| Compound | Space group | Case | Functional | Remark | ΔE_sub [eV] |
|---|---|---|---|---|---|
| Zn7S4Te3 | R3m | Sb substituting for Te (site 1 of 3), 1 in 9 | DFT-LDA | doubtful: it includes the strain energy of another functional's geometry | 1.17 |
| BaAuZn2Si | I4mm, No. 107 | substitutional indium on the zinc site (In_{Zn}), 1 in every 10 substituted | r2SCAN meta-GGA | - | -0.05 |
| tetragonal PdS | - | substitutional cadmium on the palladium site (Cd_{Pd}) (site 2 of 3), 1 in every 16 substituted | PET-OMat-S (machine-learned potential) | - | 0.12 |
| Y3Pt2AuZn3 | P31m, No. 157 | substitutional manganese on the platinum site (Mn_{Pt}), 1 in every 6 substituted | r²SCAN+rVV10 | - | 3.00 |